With r²SCAN, we obtain for diffusion of the pair of substitutional As and a vacancy on Si sites along the Σ5 (210)[001] symmetric tilt grain boundary in diamond-cubic Si (charge 0) (remark: not checked against measurements) a segregation energy ΔE_seg measured from the same defect in the bulk Si lattice (negative = attractive) of -1.19 eV.
With CCSD(T)//ωB97X-D3(BJ), we obtain for the gas-phase dissociative ionization e⁻ + NiMe → Ni + CH3⁺ + 2 e⁻ (remark: not checked against measurements) a thermodynamic energy threshold E_thr at 0 K of 12.41 eV.
With HSE06 (relaxed in HSE06), we obtain for (O₂)_i in low-density a-InGaZnO₄ (ρ = 5.53 g cm⁻³) (EF = E_CBM, with respect to O₂(g)) (remark: a learned potential made the glass; not checked against measurements, and a related check on crystals missed; without dispersion) a standard deviation of the formation energy across sites adjacent to voids in charge state 0 of 0.33 eV, a standard deviation of the formation energy across sites adjacent to voids in charge state -1 of 0.33 eV and a standard deviation of the formation energy across sites adjacent to voids in charge state -2 of 0.42 eV.
With HISS, we obtain for a N-for-O substitution in monoclinic hafnia [P2₁/c] (O site with Hf coordination number 3 and average bond distance 2.08 Å, supercell moment 0 μB for charge +1, 1 μB for charge 0) (remark: one charge is never the lowest (negative U); a lower electronic state was found; one vibration describes it poorly; from an extrapolated curve; such values missed their lab check) a Huang–Rhys factor S for relaxation in charge state 0 from the geometry of charge state +1 of 120.
With r²SCAN, we obtain for a free-standing 3.13 nm thick (001) film of molybdenum disilicide (MoSi₂) [I4/mmm] (24 atomic layers thick, Si surface and Mo subsurface layers 1.29 Å apart on each side before relaxation, [010] transport at 300 K, resolved by projection onto atom-centered spheres) a G_layer/G_total (ballistic, layer 1 from the top, Si) of 6.4 %, a G_layer/G_total (ballistic, layer 2 from the top, Mo) of 17.9 %, a G_layer/G_total (ballistic, layer 3 from the top, Si) of 0.4 %, a G_layer/G_total (ballistic, layer 4 from the top, Si) of 0.8 %, a G_layer/G_total (ballistic, layer 5 from the top, Mo) of 8.1 % and a G_layer/G_total (ballistic, layer 6 from the top, Si) of 0.5 %.
With r2SCAN+rVV10, we obtain for a B atom (bonded to 3 Cl, and to O of the surface) of intact adsorbed BCl3 on Ir(111)-(2×2) with 0.25 ML of O in fcc sites (at a coverage of 0.98/nm²) (remark: partly dissociated, with a bond stretched by over 18%; a bond of the surface opens) a min. B-Cl bond distance of 1.77 Å, a longest B-Cl bond distance of 2.11 Å, an adsorbate–surface B–O bond length of 1.33 Å and a height above the topmost non-hydrogen atom of the adsorbate-free surface of 1.6 Å.
With optB86b-vdW, we obtain for a parallel bilayer of HfSe2 in AbC AbC stacking (sites lettered from the bottom, anions in capitals) (remark: not checked against measurements; sensitive to the choice of valence shells) a van der Waals gap (distance between facing atomic planes) of 3.027 Å.
With RPBE, we obtain for Cr on Ru's site next to a vacancy of Ru in hcp Ru [P63/mmc] (in the lowest form on its migration path) a m_loc (solute) of 0.0 μB and a defect-induced change in total magnetic moment of 0.0 μB.
With PBEsol + Boltzmann transport with electron-phonon scattering, we obtain for ditantalum nitride (Ta₂N) [P3̄m1] (remark: the same calculation in r2SCAN missed its lab check on Hall coefficients for a constant mean free path) an ordinary low-field Hall coefficient RH for B ∥ a at 295 K (negative for electrons) of -0.995 ×10⁻¹⁰ m³/C, a weak-field ordinary Hall constant at 295 K for a c-axis field (positive if hole-like) of -0.430 ×10⁻¹⁰ m³/C, a direction-averaged initial slope dρ_H/dB of the ordinary Hall resistivity at 295 K (negative if electron-like) of -0.807 ×10⁻¹⁰ m³/C and a μ_Hall (295 K, e-ph scattering only, from direction-averaged quantities) of 5.7 cm² V⁻¹ s⁻¹.
With transition-state theory on r2SCAN+rVV10, we obtain for the reaction MeSO3H → CH3O3S* + H* (by C-H scission; MeSO3H = methanesulfonic acid) on clean Cu(111) (at a gas pressure of 10 Pa, in a 0.88 nm² simulation cell) (remark: this method missed its lab check on sticking probabilities; with estimated vibrations) a log₁₀ of the Arrhenius prefactor for the surface reaction starting from the adsorbed state, in s⁻¹, at 250 °C of 12.7 and a log10 of the forward rate constant from the adsorbed state (s⁻¹) at 250 °C of 0.4.
With rev-vdW-DF2//r2SCAN+rVV10, we obtain for the etch step (*O)SiF3 + HF(g) + HF(g) → *OH + HF(g) + SiF4(g) (HF breaking the last Si-O back bond, with a second HF as the proton's relay; once the site has reacted with 2 HF) on F-terminated α-cristobalite SiO₂(101) (4.9 F nm⁻²) (computational cell spanning 1.63 nm² in the surface plane) (remark: r2SCAN+rVV10 missed its lab check on barriers; a lower adsorbed state, with the proton already passed, may exist) a barrier height ΔE‡ above the adsorbed pre-reaction complex of 1.29 eV.
Calculations on orthorhombic cobalt diantimonide (at the r2SCAN equilibrium geometry, lattice constants ordered c < a < b) with GGA-PBEsol yield a (ρ₀λ)_a, constant mean free path of 44.4 ×10⁻¹⁶ Ω m², a resistivity–mean free path product for transport along b, constant-λ approximation of 46.5 ×10⁻¹⁶ Ω m², a ρλ along the c axis at constant λ of 13.5 ×10⁻¹⁶ Ω m² and a ρλ product (constant mean free path, from the direction-averaged conductivity) of 25.4 ×10⁻¹⁶ Ω m².
Calculations on charge-compensated Gd-doped tetragonal HfO₂ (P42/nmc) with Gd on 12.5% of cation sites and vacancies on 3.12% of O sites (cell and ions relaxed to zero stress, single Hf₂₈Gd₄O₆₂ SQS cell) with GGA-PBEsol (remark: not checked against measurements; the tetragonal cell is distorted, and is tetragonal only on average; the cell is held, and may deform if free) yield an orientationally averaged ε∞ of 5.06.
Calculations on amorphous indium zinc oxide (2:1 In:Zn) with one O replaced by N (O site, original bond lengths 2.09 Å (Zn) and 2.15, 2.17, 2.21 Å (In)) with HSE06 (relaxed in HSE06) (remark: a learned potential made the glass; not checked against measurements, and a related check on crystals missed; one site in one model; the glass itself moved as HSE06 relaxed it) yield an effective electron correlation energy (U) of -0.32 eV.
Calculations on B-doped wurtzite GaN with B on 16.7% of cation sites ((0001) film, +2% biaxial strain, one Ga₄₀B₈N₄₈ SQS, lowest-barrier unconstrained switching path found, 48 f.u.) with HSE06 on r2SCAN+rVV10 geometries (remark: not checked against measurements) yield a polarisation switching barrier of 97.0 meV per formula unit.
Calculations on the gas-phase dissociative ionization e⁻ + AlH(CF3) → AlH + CF3⁺ + 2 e⁻ with B2GP-PLYP-D3(BJ)//ωB97X-D3(BJ) (remark: not checked against measurements) yield a thermodynamic energy threshold E_thr at 0 K of 10.94 eV.
With rev-vdW-DF2//r2SCAN+rVV10, we obtain for MoO2Cl2 adsorbed on a full inhibitor layer of phenol (bound by phenol + OH* → C6H5O* + H2O; 3.6 per nm²) on amorphous Al₂O₃ with 7.2 OH/nm² (cell footprint 1.11 nm²) (remark: not checked against measurements; one patch of a glass that a learned potential made; the slab has a lower form) a molecular adsorption energy (negative if bound) of -0.44 eV.
Calculations on an O atom (bonded to 1 Ga and 3 Zn at 1.96 to 2.10 Å) in amorphous In-Ga-Zn oxide (In:Ga:Zn = 4:2:3) (defect-free, quenched sample 5) with HSE06 on r2SCAN geometries (remark: such values missed their lab check; a learned potential made the glass) yield a C_Q(¹⁷O) of 3.00 MHz.
Calculations on the reaction N-[C3H7Cl2Si]* + Ru(EtCp)2 → N-Ru(EtCp)* + [C3H7Cl2Si]EtCp (Ru(EtCp)2 = bis(ethylcyclopentadienyl)ruthenium) at a full inhibitor layer of trichloro(propyl)silane (bound by Si(nPr)Cl3 + H* → SiC3H7Cl2* + HCl; 2.6 per nm²) on amorphous Si3N4 with 4.3 NH2 and 4.3 NH per nm² (1.16 nm² cell) with r2SCAN+rVV10 (remark: not checked against measurements; from a constrained structure, not a true saddle; its edge-sharing tetrahedra may be unusually reactive; one patch of a glass that a learned potential made; the slab has a lower form) yield a transition-state level, with the zero of energy at the separated reactants of 5.44 eV and a barrier height measured from the adsorbed state of 6.29 eV.
Calculations on an O atom (bonded to 1 In and 2 Ga; 3.32 Å from the defect) at an O vacancy (charge +2; the missing O was bonded to 3 In; nearest metals In at 1.9 Å, In at 2.3 Å, In at 2.4 Å, In at 3.1 Å and Ga at 3.2 Å) in amorphous In-Ga oxide (In:Ga = 1:1) with r²SCAN (remark: such values missed their lab check; a learned potential made the glass) yield a C_Q(¹⁷O) of 4.51 MHz and an EFG asymmetry parameter η of 0.41.
With optB88-vdW//r2SCAN+rVV10, we obtain for the reaction Mo(CO)6 → Mo(CO)5* + CO* at a full inhibitor layer of 2,2,6,6-tetramethyl-3,5-heptanedione (enol) (bound by Hthd → C11H19O2* + ½ H2; 1.3 per nm²), less one molecule per cell, on bare Mo(110) (1.54 nm² cell) (remark: not checked against measurements; from a constrained structure, not a true saddle) a transition-state level, with the zero of energy at the separated reactants of -4.45 eV, a barrier height measured from the adsorbed state of 0.05 eV and a ΔETS = ETS(with inhibitor) − ETS(without inhibitor), best site on each surface of -0.13 eV.
Calculations on a free-standing (001) film of 6 cation layers cut from polar orthorhombic (Pca21) Hf0.5Zr0.5O2 (polar axis c, Hf and Zr in alternate planes, in-plane lattice relaxed, with areas as cut, bare, faces named by its polarization as cut) with LDA on r2SCAN+rVV10 geometries (remark: not checked against measurements) yield an energy of the parent bulk crystal relative to the bulk monoclinic (P21/c) phase of 43.9 meV per cation.
With ωB97M-V//ωB97X-D3(BJ), we obtain for an intermediate of the gas-phase silylation Rh(acac)(cod) + Si2H6 → Rh(SiH3)(cod) + SiH3OC(CH3)(CHC(CH3)(O)) (singlet, whose only reacting bonds are the old Rh-O and the new Rh-Si; acac: acetylacetonate, cod: 1,5-cyclooctadiene) (remark: not checked against measurements) an enthalpy relative to the separated reactants at 298 K of -43.4 kJ/mol.
With HSE06, we obtain for near-interface N vacancy in Si₂N₂O/Si(001) (layer: amorphous Si₂N₂O, distance from interface 2: 3.2 Å, bonded atoms: 3 Si) (remark: one site in one model; this method missed its lab check) an effective correlation energy U for defect charge q = 0 of -0.40 eV.